Within r2SCAN meta-GGA, a neutral Ge vacancy (5-fold site) in Hf3Ge3N8 [Imm2] (28-atom cell) is found to have an average outward relaxation of the first-neighbor shell around the defect of 0.559 angstrom and a maximum change in position of a host atom of 0.742 angstrom.
Hf<sub>4</sub>As<sub>2</sub>O<sub>4</sub>BrCl [P1] was studied in MACE-MPA-0+D3(BJ) (machine-learned potential), where its mean atomic volume equals 15.9 Å³ per atom.
A neutral vacant sulfur site (site 4 of 4) in Sn<sub>4</sub>S<sub>5</sub>TeSe<sub>2</sub> [Cm] (24-atom cell) was studied in r2SCAN meta-GGA, where its density of electronic states g(E) within roughly 0.4 eV on either side of the Fermi level equals 0.104 states/eV per atom.
Within SevenNet-l3i5 (machine-learned potential), nitrogen at the oxygen position (site 3 of 3) in ZnMg<sub>4</sub>O<sub>5</sub> [R-3m] (1 in 20) is found to have an energy of substitution of 4.45 eV.
Within HSEsol, ZnHgCdS<sub>3</sub> [Cm] is found to have a calculated largest eigenvalue gap in the neighborhood of the Fermi level of 1.593 eV and a calculated energy of the lowest unoccupied state relative to the highest occupied state of 1.593 eV.
Within r2SCAN meta-GGA, a neutral vacant hafnium site in ZrHfCN [P3m1] (36-atom cell) is found to have an average outward relaxation of the first-neighbor shell around the defect of 0.142 angstrom and a maximum change in position of a host atom of 0.172 angstrom.
Within DFT (PBEsol), the (11-20) surface of Cd2Zn3S3Te2 [R3m] (8.2 Å film) is found to have an E<sub>vac</sub> − E<sub>CBM</sub> of 3.85 eV.
Within r²SCAN+rVV10, arsenic at the sulfur position (3-fold site) in HgPbS<sub>2</sub> [R3m] (12.5% As) is found to have a cell parameter a of 4.060 angstrom, a lattice constant c of 22.82 angstrom, an average of the 3 shortest interatomic distances from the doping site of 2.599 angstrom and a lattice volume change on a per-atom basis of 1.147 %.
Within WC, the (110) surface plane of L10 FeNi [P4/mmm] (7.0 Å film) is found to have a density of electronic states g(E) within roughly 0.2 eV on either side of the Fermi level of 1.027 states/eV per atom, a DOS spin polarization near E<sub>F</sub> of -67.52 % and a largest on-site spin moment of 2.888 μ_B.
Within DFT (PBE), a neutral Si vacancy in SnSiO4 [P-421m] (24-atom cell, from the pure elements) is found to have an E<sub>form</sub> of 12.99 eV.
Cd<sub>6</sub>Te<sub>3</sub>S<sub>2</sub>Se [Cm] was studied in vdW-DF, where its m<sub>h</sub>* (harmonic average over directions) equals 0.149 m_e and its alloy formation enthalpy from the Cm parent compounds Cd<sub>6</sub>S<sub>5</sub>Se and Cd<sub>6</sub>Te<sub>5</sub>Se equals 17.34 meV atom⁻¹.
WTiSi<sub>4</sub> [Amm2] was studied in PET-OMAD-S (machine-learned potential), where its mean atomic volume equals 13.8 Å³ per atom.